DFT results

When TaVMo2C4 [P-3m1] is calculated with r2SCAN, the E_form is -0.30 eV/atom.